First-principles data

Crystal  Space group  System  Theory  Result  expt.
tetragonal In2Pd  I4/mcm  -  SevenNet-l3i5 (machine-learned potential)  frequency of the lowest Γ-point optical mode (negative values denote imaginary frequencies) 59.75 cm^-1  -
SrCa2Al  P4/mmm  -  DFT-PBEsol  density of states within about 0.2 eV of the Fermi energy 0.961 states/eV per atom; mean Fermi speed 3.639 10⁵ m/s; G_VRH 15.09 GPa; E_VRH 36.89 GPa; C11 44.35 GPa; C12 7.38 GPa  -
tetragonal AlPt6Ta  P4/mmm  -  MACE-MPA-0 (machine-learned potential)  C44 104.7 GPa; ν_VRH 0.337; longitudinal wave velocity of the polycrystalline aggregate 4.536 km/s; polycrystalline shear wave velocity 2.248 km/s; elastic Debye temperature θD 301.7 K  -
monoclinic F8Ge2Ti  C2/m  -  TASK  theoretical electronic band gap 3.3 eV  -
hexagonal Al2Ta  P6/mmm  -  TM  density of states within about 0.2 eV of the Fermi energy 0.718 states/eV per atom; mean Fermi speed 3.645 10⁵ m/s  -
Ag3TaSSe3  R3m  -1.5% biaxial strain in the (0001) plane  r²SCAN+D3(BJ)-ATM+SOC  cell volume per atom 28 Å^3/atom  -
trigonal Bi4GeTe7  P-3m1  biaxially strained by -3% in the (0001) plane  GFN1-xTB (tight binding)  elastic strain energy 8.639 meV/atom; average in-plane stress (σxx + σyy)/2 (tensile > 0) -1.661 GPa  -
HfPtNiZn  F-43m  +1% biaxial strain in the (111) plane  DFT-PBEsol  cell volume per atom 15 Å^3/atom  -
B20 MnSi  P213  -  DFT-HSE06  theoretical electronic band gap 0.0 eV  band gap 0 eV (a metal, no gap)
tetragonal As2Ba2Ca2O  I4/mmm  -  DFT-r2SCAN  cell volume per atom 27 Å^3/atom  -
hexagonal sodium arsenide (Na3As)  P6_3/mmc  in the unit cell of Na3Sb  DFT-PBEsol  theoretical electronic band gap 0.0 eV  -
cubic BaIn2Mg  Fm-3m  -  SevenNet-0 (machine-learned potential)  heat of formation -0.3 eV atom⁻¹  -
rhombohedral CdP4STl4  R3m  external pressure of 1 GPa  HISS  cell volume per atom 26 Å^3/atom  -
tetragonal Br2Cl2Rb2Zn  I4/mmm  -  DFT-PBEsol  heat of formation -1.6 eV atom⁻¹  -
tetragonal H4LuY  P4/mmm  m/n superlattice, m = 1, n = 1  HISS+SOC  density of states within about 0.4 eV of the Fermi energy 0.169 states/eV per atom  -
YWF6  Fm-3m  -  DFT-PBEsol  ν_VRH 0.380  -